Computed values

At the r2SCAN+rVV10 level, the (100) surface plane of Co₃Si (space group No. 59) (5.9-Å-thick slab) shows a surface energy σ of 2.13 J m-2.

According to DFT-r2SCAN, the (001) surface plane of Ti₅MnPt₆ (space group No. 71) (5.9-Å-thick slab) (remark: doubtful) has a surface energy σ of 2.19 J m-2.

According to r2SCAN+rVV10, the (101̄0) surface plane of Ru₃Ir₂Co (space group No. 164) (4.6-Å-thick slab) (remark: doubtful: it includes the strain energy of another functional's geometry) has a surface energy σ of 3.30 J m-2.

According to DFT-r2SCAN, the (100) surface plane of Cs₂PbCl₂At₂ (space group No. 139) (5.7-Å-thick slab) has a surface energy σ of 0.13 J m-2.